Calculated properties

Calculations on gaseous HfCl3(acac)⁻ (doublet, anion of: (acetylacetonato)trichlorohafnium) with ωB97X-D3(BJ) yield a Hf partial atomic charge (Hirshfeld) of 0.65 e, a lowest Hirshfeld partial charge on any Cl atom of -0.36 e, a most positive stockholder (Hirshfeld) charge of any Cl atom of -0.31 e, a sum of Hirshfeld atomic charges over the acetylacetonate ligand of -0.66 e, an integrated spin density on the Hf atom (Hirshfeld partitioning) of 0.07 and a Hirshfeld spin population ρ_spin of each Cl of 0.01.
With ωB97X-D3(BJ), we obtain for gaseous HfCl4(thf)⁻ (doublet, anion of: tetrachloro(tetrahydrofuran)hafnium) a Hf partial atomic charge (Hirshfeld) of 0.33 e, a lowest Hirshfeld partial charge on any Cl atom of -0.36 e, a most positive stockholder (Hirshfeld) charge of any Cl atom of -0.34 e, a Hirshfeld charge on the tetrahydrofuran ligand of 0.05 e, an integrated spin density on the Hf atom (Hirshfeld partitioning) of 0.78 and a lowest Hirshfeld spin population on a single Cl atom of 0.03.
With ωB97X-D3(BJ), we obtain for gaseous Hf(NMe2)2(OMe)⁻ (singlet, anion of: bis(dimethylamido)(methoxo)hafnium) a Hf partial atomic charge (Hirshfeld) of 0.17 e, a Hirshfeld charge of the most electron-rich dimethylamido ligand of -0.42 e, a max. Hirshfeld charge per NMe₂ ligand of -0.37 e and a total Hirshfeld charge of the OCH₃ ligand of -0.38 e.
Calculations on gaseous HfCp(OMe) (name: (cyclopentadienyl)(methoxo)hafnium) with ωB97X-D3(BJ) yield a Hf partial atomic charge (Hirshfeld) of 0.33 e, a Hirshfeld (stockholder) charge of coordinated cyclopentadienyl of -0.11 e and a total Hirshfeld charge of the OCH₃ ligand of -0.22 e.
Calculations on gaseous Hf(OiPr)2 (name: diisopropoxohafnium) with ωB97X-D3(BJ) yield a Hf partial atomic charge (Hirshfeld) of 0.38 e and a Hirshfeld charge on each isopropoxo ligand of -0.19 e.
With ωB97X-D3(BJ), we obtain for gaseous Hf(OMe)3⁻ (singlet, anion of: trimethoxohafnium) a Hf partial atomic charge (Hirshfeld) of 0.11 e and a Hirshfeld charge per OMe ligand of -0.37 e.
Calculations on gaseous Hf(SiH3)4⁻ (doublet, anion of: tetrakis(silyl)hafnium) with ωB97X-D3(BJ) yield a Hf partial atomic charge (Hirshfeld) of 0.30 e, a Hirshfeld charge on each silyl ligand of -0.33 e, an integrated spin density on the Hf atom (Hirshfeld partitioning) of 0.73 and a Hirshfeld spin population on each silyl ligand of 0.07.
Calculations on gaseous HfFCl3⁻ (doublet, anion of: trichlorofluorohafnium) with ωB97X-D3(BJ) yield a Hf partial atomic charge (Hirshfeld) of 0.38 e, a F partial atomic charge (Hirshfeld) of -0.33 e, a lowest Hirshfeld partial charge on any Cl atom of -0.36 e, a most positive stockholder (Hirshfeld) charge of any Cl atom of -0.35 e, an integrated spin density on the Hf atom (Hirshfeld partitioning) of 0.87 and an integrated spin density on the F atom (Hirshfeld partitioning) of 0.02.
Calculations on gaseous HfCl2(NMe2)⁺ (singlet, cation of: dichloro(dimethylamido)hafnium) with ωB97X-D3(BJ) yield a Hf partial atomic charge (Hirshfeld) of 1.05 e, a partial charge per Cl atom (Hirshfeld) of -0.08 e and a dimethylamido ligand charge (Hirshfeld) of 0.11 e.
With ωB97X-D3(BJ), we obtain for gaseous Hf(NMe2)2(OMe)⁺ (singlet, cation of: bis(dimethylamido)(methoxo)hafnium) a Hf partial atomic charge (Hirshfeld) of 1.03 e, a Hirshfeld charge of the most electron-rich dimethylamido ligand of 0.01 e, a max. Hirshfeld charge per NMe₂ ligand of 0.05 e and a total Hirshfeld charge of the OCH₃ ligand of -0.10 e.
Calculations on gaseous Hf(NH2)(NMe2)3⁻ (doublet, anion of: amidotris(dimethylamido)hafnium) with ωB97X-D3(BJ) (remark: the ion is at best metastable) yield a Hf partial atomic charge (Hirshfeld) of 0.47 e, a Hirshfeld partial charge on the amido ligand of -0.27 e, a Hirshfeld charge of the most electron-rich dimethylamido ligand of -0.43 e, a max. Hirshfeld charge per NMe₂ ligand of -0.33 e, an integrated spin density on the Hf atom (Hirshfeld partitioning) of 0.69 and a net spin population on the amido moiety in the Hirshfeld scheme of 0.03.
With ωB97X-D3(BJ), we obtain for gaseous Hf(NMe2)(OEt) (name: (dimethylamido)(ethoxo)hafnium) a Hf partial atomic charge (Hirshfeld) of 0.33 e, a dimethylamido ligand charge (Hirshfeld) of -0.15 e and a net Hirshfeld charge on the ethoxide ligand of -0.18 e.
With ωB97X-D3(BJ), we obtain for gaseous HfCl(OH)2⁺ (singlet, cation of: chlorodihydroxohafnium) a Hf partial atomic charge (Hirshfeld) of 1.25 e, a Cl partial atomic charge (Hirshfeld) of -0.09 e and a Hirshfeld (stockholder) charge on each hydroxo group of -0.08 e.
With ωB97X-D3(BJ), we obtain for gaseous HfBr(NMe2)3 (name: bromotris(dimethylamido)hafnium) a Hf partial atomic charge (Hirshfeld) of 0.63 e, a Br partial atomic charge (Hirshfeld) of -0.27 e and a Hirshfeld charge q(NMe2) of each dimethylamido ligand of -0.12 e.
Calculations on gaseous HfCp2H (name: bis(cyclopentadienyl)hydridohafnium) with ωB97X-D3(BJ) yield a Hf partial atomic charge (Hirshfeld) of 0.35 e, a Hirshfeld charge of each Cp ring of -0.07 e, a net Hirshfeld charge on the single-atom hydrogen ligand of the central hafnium of -0.22 e, an integrated spin density on the Hf atom (Hirshfeld partitioning) of 0.72, a Hirshfeld spin population on each cyclopentadienyl ligand of 0.14 and a Hirshfeld spin density on the terminal H of the central Hf atom of 0.00.
Calculations on gaseous HfCl2(OMe) (name: dichloro(methoxo)hafnium) with ωB97X-D3(BJ) yield a Hf partial atomic charge (Hirshfeld) of 0.61 e, a partial charge per Cl atom (Hirshfeld) of -0.23 e, a total Hirshfeld charge of the OCH₃ ligand of -0.16 e, an integrated spin density on the Hf atom (Hirshfeld partitioning) of 0.95, a Hirshfeld spin population ρ_spin of each Cl of 0.02 and a Hirshfeld spin population on the methoxy ligand of 0.01.